Within DSH, a neutral Cd vacancy in CdHgTe2 [No. 14] (32-atom cell) is found to have a calculated max. energy gap near EF of 1.249 eV and a calculated HOMO-LUMO energy gap ΔEHL of 1.249 eV.
Within r²SCAN, SrCaAu4Al2 [No. 12] is found to have an enthalpy of formation of -0.7 eV per atom.
As substituting for Si (site 2 of 2) in Pt10GeSi4 [P-1] (1 in 8) was studied in r²SCAN, where its average DOS within approximately ±0.4 eV of the Fermi level equals 0.240 states/eV per atom.
Within r2SCAN+rVV10, Fe2Ge8As3P5 [P1] (remark: doubtful: it includes the strain energy of another functional's geometry) is found to have an enthalpy of formation of -0.1 eV per atom.
PbCdSn2Te3Se [No. 47] was studied in GGA-PBEsol, where its B0 equals 50 GPa.
Within r²SCAN, the (010) surface of TiCoAl4 [No. 38] (3.9 Å film) is found to have an E_surf of 1.6 J m-2.
Within r²SCAN, a Cd substitutional on Au in purple gold (AuAl2) (1 in 8) is found to have a substitution energy of 2.2 eV.
A neutral Rh-on-Si antisite in MgRhSi2 [No. 63] (32-atom cell) was studied in r²SCAN, where its mean outward displacement of first-shell atoms from the defect site equals -0.021 angstrom and its maximum displacement of a host atom from its unrelaxed position equals 0.197 angstrom.
Within PET-OMat-S (machine-learned potential), neutral Ar in an interstitial position in Rh2CoAl4 [No. 123] (28-atom cell, from the pure elements) is found to have a formation energy E_f of 4.0 eV.
NaBiZr2O6 [C2/m] was studied in AM05, where its calculated max. energy gap near EF equals 3.299 eV and its calculated HOMO-LUMO energy gap ΔEHL equals 3.299 eV.
The (11-20) surface of CuCrS2 (copper chromium disulfide) [No. 160] (6.9 Å film) was studied in SCAN (remark: doubtful: it includes the strain energy of another functional's geometry), where its E_surf equals 0.8 J m-2.
Within r²SCAN, Pd2AsSe [No. 14] is found to have an average DOS within approximately ±0.4 eV of the Fermi level of 0.458 states/eV per atom.
A Pb substitutional on Ti in Ti3AlC [No. 166] (1 in 21) was studied in GGA-PBEsol, where its average DOS within approximately ±0.4 eV of the Fermi level equals 0.742 states/eV per atom.
Ni2ZnSn3Pb [No. 8] was studied in GGA-PBEsol, where its B0 equals 84 GPa.
Within PET-OMAD-S (machine-learned potential), the (100) surface of CaRhSb2 [No. 129] (8.6 Å film) is found to have an E_surf of 0.7 J m-2.
Cd5S2Se3 [No. 119] was studied in GGA-PBEsol, where its atomic volume equals 27 A^3/atom.